| formula | space group | case | experiment | functional | remark | result |
|---|---|---|---|---|---|---|
| Cu3Bi | Pmmn | - | - | r2SCAN | - | near-Fermi-level density of states (DOS, window half-width ≈ 0.2 eV) 0.357 states/eV per atom |
| ordered Ba<sub>0.5</sub>Sr<sub>0.5</sub>Cd | R3m, #160 | - | - | r2SCAN+SOC | - | near-Fermi-level density of states (DOS, window half-width ≈ 0.2 eV) 0.829 states/eV per atom; ⟨v<sub>F</sub>⟩ 3.483 10⁵ m/s |
| WZnAl2 | I-4m2 | - | - | PBEsol | - | near-Fermi-level density of states (DOS, window half-width ≈ 0.2 eV) 0.142 states/eV per atom; arithmetic mean of the Voigt and Reuss shear moduli 109.9 GPa; aggregate Young's modulus Y (VRH) 268.0 GPa; elastic stiffness coefficient c<sub>11</sub> 274.1 GPa; elastic stiffness coefficient c<sub>12</sub> 136.2 GPa; elastic stiffness coefficient c<sub>13</sub> 76.10 GPa |
| V<sub>5</sub>Pd | C2/m, #12 | -1.5% biaxial strain in the (001) plane | - | HSE06 | - | near-Fermi-level density of states (DOS, window half-width ≈ 0.2 eV) 0.533 states/eV per atom; E(ε) − E(0) 5.908 meV atom⁻¹; mean in-plane stress (negative in compression) -5.153 GPa |
| A15 V<sub>3</sub>Sn | - | -3.6% uniaxial strain along [111] | - | PBEsol | - | near-Fermi-level density of states (DOS, window half-width ≈ 0.2 eV) 1.385 states/eV per atom; E(ε) − E(0) 1.484 meV atom⁻¹; σ<sub>uniaxial</sub> (tensile > 0) -2.274 GPa |
| HfTiPd2Ge4 | P4mm | - | - | PBEsol | - | near-Fermi-level density of states (DOS, window half-width ≈ 0.2 eV) 0.569 states/eV per atom; arithmetic mean of the Voigt and Reuss shear moduli 69.40 GPa; aggregate Young's modulus Y (VRH) 177.8 GPa; elastic stiffness coefficient c<sub>11</sub> 208.2 GPa; elastic stiffness coefficient c<sub>12</sub> 118.1 GPa; elastic stiffness coefficient c<sub>13</sub> 90.63 GPa |
| La<sub>3</sub>Si<sub>2</sub>C<sub>2</sub> | I4/mmm, #139 | - | - | mBEEF | - | near-Fermi-level density of states (DOS, window half-width ≈ 0.2 eV) 0.645 states/eV per atom |
| Au<sub>2</sub>GaSn<sub>2</sub> | Cmc2<sub>1</sub>, #36 | +2.4% uniaxial strain along [010], other dimensions held | - | r2SCAN | - | near-Fermi-level density of states (DOS, window half-width ≈ 0.2 eV) 0.245 states/eV per atom; E(ε) − E(0) 4.761 meV atom⁻¹; σ<sub>uniaxial</sub> (tensile > 0) 2.530 GPa |
| PbGeSi | P-3m1, #164 | on the lattice of SnGeSi | - | HSE06 | - | near-Fermi-level density of states (DOS, window half-width ≈ 0.2 eV) 0.275 states/eV per atom |
| Sc<sub>4</sub>RhCo<sub>2</sub>Cd | R-3m, #166 | - | - | r2SCAN | - | near-Fermi-level density of states (DOS, window half-width ≈ 0.2 eV) 0.663 states/eV per atom; spin polarization around the Fermi energy -7.25 %; largest atomic spin magnetic moment 1.528 μ_B |
| VCr<sub>7</sub> | I4/mmm, #139 | at 6 GPa | - | MN15-L | - | near-Fermi-level density of states (DOS, window half-width ≈ 0.2 eV) 0.529 states/eV per atom |
| Ba<sub>2</sub>FePbO<sub>6</sub> | Fm-3m, #225 | - | - | r2SCAN | not the ground state | near-Fermi-level density of states (DOS, window half-width ≈ 0.2 eV) 0.126 states/eV per atom; spin polarization around the Fermi energy 74.05 %; largest atomic spin magnetic moment 3.392 μ_B |
| MnCo<sub>2</sub>Sn | Fm-3m, #225 | +0.5% biaxial strain in the (111) plane | unstrained MnCo2Sn (L2_1, Fm-3m): ordered moment = 4 μB (for Mn) | HSE06 | - | near-Fermi-level density of states (DOS, window half-width ≈ 0.2 eV) 0.580 states/eV per atom; spin polarization around the Fermi energy -51.88 %; largest atomic spin magnetic moment 3.815 μ_B |
| orthorhombic CrB | - | +3% shear strain between [001] and [010] | - | MS-PBEl | - | near-Fermi-level density of states (DOS, window half-width ≈ 0.2 eV) 0.597 states/eV per atom; ⟨v<sub>F</sub>⟩ 3.617 10⁵ m/s; E(ε) − E(0) 5.308 meV atom⁻¹; τ 6.867 GPa |
| YLuSb | P4/nmm | - | - | PBEsol | - | near-Fermi-level density of states (DOS, window half-width ≈ 0.2 eV) 0.734 states/eV per atom |
| WC-type VC | - | - | - | TASK | - | near-Fermi-level density of states (DOS, window half-width ≈ 0.2 eV) 0.270 states/eV per atom; ⟨v<sub>F</sub>⟩ 4.365 10⁵ m/s; spin polarization around the Fermi energy 19.43 %; largest atomic spin magnetic moment 0.917 μ_B |